Computed values

## amorphous Si28.7Ta4.7O62N4.7
r²SCAN results
remark: a learned potential made the glass
ΔE_f: -2.745 eV atom⁻¹

## amorphous germanium-silicon-tellurium-selenium (6 at.% Ge, 19 at.% Si, 40.5 at.% Te and 34.5 at.% Se)
r2SCAN+D3 results
remark: a learned potential made the glass
ΔE_f: -0.139 eV atom⁻¹

## amorphous As31Si14Ge8Se47
r2SCAN+D3 results
remark: a learned potential made the glass
ΔE_f: -0.143 eV atom⁻¹

## amorphous Si22.5Al15.7O48.2N13.6
r²SCAN results
remark: a learned potential made the glass
ΔE_f: -2.510 eV atom⁻¹

## amorphous silicon-selenium (17 at.% Si and 83 at.% Se)
r2SCAN+D3 results
remark: a learned potential made the glass
ΔE_f: -0.166 eV atom⁻¹

## amorphous Mg18.2Al12Si11.2O58.6
r²SCAN results
remark: a learned potential made the glass
ΔE_f: -2.979 eV atom⁻¹

## amorphous Si27.4Sc10.6O44.6N17.4
r²SCAN results
remark: a learned potential made the glass
ΔE_f: -2.527 eV atom⁻¹

## non-crystalline 83.7SiO2·9.9Al2O3·6.4Y2O3
r²SCAN results
remark: a learned potential made the glass
ΔE_f: -3.028 eV atom⁻¹

## amorphous Si51Sr23Sc20Ti6 oxynitride with 14% N
r²SCAN results
remark: a learned potential made the glass
ΔE_f: -2.927 eV atom⁻¹

## amorphous Al21.5Ta9.9Si3.9O64.7
r²SCAN results
remark: a learned potential made the glass
ΔE_f: -3.036 eV atom⁻¹

## amorphous gallium-germanium-arsenic-tellurium-sulfur (9 at.% Ga, 18 at.% Ge, 29 at.% As, 8.8 at.% Te and 35.2 at.% S)
r2SCAN+D3 results
remark: a learned potential made the glass
ΔE_f: -0.176 eV atom⁻¹

## amorphous Si17.7Y14.3Mg5.6O62.4
r²SCAN results
remark: a learned potential made the glass
ΔE_f: -3.273 eV atom⁻¹

## amorphous gallium-antimony-tellurium-selenium (7 at.% Ga, 17 at.% Sb, 15.2 at.% Te and 60.8 at.% Se)
r2SCAN+D3 results
remark: a learned potential made the glass
ΔE_f: -0.131 eV atom⁻¹

## amorphous Si49Ta45Al6 oxide
r²SCAN results
remark: a learned potential made the glass
ΔE_f: -2.935 eV atom⁻¹

## amorphous As48Ge9Se43
r2SCAN+D3 results
remark: a learned potential made the glass
ΔE_f: -0.021 eV atom⁻¹

## amorphous Al29Si28Y26Ta17 oxide
r²SCAN results
remark: a learned potential made the glass
ΔE_f: -3.219 eV atom⁻¹

## amorphous Al25.8Si10.2Y1.9O62
r²SCAN results
remark: a learned potential made the glass
ΔE_f: -3.083 eV atom⁻¹

## amorphous Si10.7Al10Y9.3Ta5.7O64.4
r²SCAN results
remark: a learned potential made the glass
ΔE_f: -3.206 eV atom⁻¹

## amorphous Si18.6Sr12.4Sc7.8O61.2
r²SCAN results
remark: a learned potential made the glass
ΔE_f: -3.222 eV atom⁻¹

## amorphous Sr41Si38Al21 oxide
r²SCAN results
remark: a learned potential made the glass
ΔE_f: -3.166 eV atom⁻¹

## amorphous Si51Y39Ti10 oxynitride with 37% N
r²SCAN results
remark: a learned potential made the glass
ΔE_f: -2.551 eV atom⁻¹

## amorphous Si20.5Al15.4O64.1
r²SCAN results
remark: a learned potential made the glass
ΔE_f: -2.972 eV atom⁻¹

## amorphous Si17.2Y12.1Sc9.8O48.1N12.8
r²SCAN results
remark: a learned potential made the glass
ΔE_f: -2.976 eV atom⁻¹

## amorphous Si87Sr13 oxynitride with 22% N
r²SCAN results
remark: a learned potential made the glass
ΔE_f: -2.499 eV atom⁻¹